Calculated properties

cubic SrF2, Pnma starting geometry | RPA@r²SCAN (remark: doubtful: a label or description may not fit the structure that was computed) | energy difference ΔE with respect to the fluorite structure 0.230 meV atom⁻¹
CaF2 (space group Pnnm) | PBEsol | energy difference ΔE with respect to the fluorite structure 63.69 meV atom⁻¹